Simulation summary

compound; case; theory; remark; free energy of reaction (each gas at 1 bar, 25 °C) [eV]; free energy of reaction (each gas at 1 bar, 400 °C) [eV]; free energy of reaction (each gas at 1 bar, 900 °C) [eV]
amorphous Hf₂Si₂O₅N₂ network; reaction Hf-N + HF → Hf-F + H-N of one molecule with one Hf-N bond, one representative reaction site, 2 Å bond, target Hf linked to 5 O and 1 N, leaving-group N linked to 2 Si and 1 Hf at 100° and 139° to that bond; r2SCAN+rVV10; "this method missed its lab check on reaction energies; a learned potential made the glass; other bonds change too; the search is unsure in glasses with a metal; the molecule splits at another bond first; the attacked bond doesn't fully break"; -0.12; 0.49; 1.28
amorphous LaAlO₃ network; reaction La-O + HF → La-F + H-O of one molecule with one La-O bond, one site selected for a low-lying product, d(La–O) = 2.22 Å, ∠La–O–La = 118° and 127° involving this bond, attacked La with 6 O neighbors, leaving O with 3 La; r2SCAN+rVV10; "this method missed its lab check on reaction energies; a learned potential made the glass; other bonds change too; the search is unsure in glasses with a metal; the molecule falls apart with no barrier; the attacked bond doesn't fully break"; -2.10; -1.53; -0.79